Computed values

AuSb2 [Pa-3], (001) surface, 6.7 Å film by DFT (PBEsol) → work function φ 4.57 eV